First-principles data

r²SCAN gives tetragonal Sn₂Ti₄N [I4/mmm, tetragonal] (remark: metallic, and in good metals electrons carry most of the heat) a ratio of bulk to shear moduli (K/G) of 3.10, a compressional wave velocity of 5.35 km s⁻¹, a transverse elastic wave velocity vt of 2.54 km s⁻¹, a mean sound velocity vm of 2.86 km s⁻¹, a Debye temperature of 331 K and an amorphous limit of the lattice thermal conductivity of 0.88 W/(m·K).
r²SCAN predicts that orthorhombic Zn₃NiSr₂ [Pmm2, orthorhombic] has an ε″ (interband, 3 eV) of 5.0 and an ε″ (interband, 5 eV) of 2.2.
r²SCAN+rVV10 gives trigonal Nb₃IBr₇ [P3m1, trigonal] a valence-band separation Ev1 − Ev2 within the VBM spin channel of 0.67 eV.
r²SCAN predicts that cubic AlPd₁₂La₄ [Im3̄m, cubic] has a wavelength at the reflectance minimum of 660 nm and a R_min at the reflectivity dip of 44 %.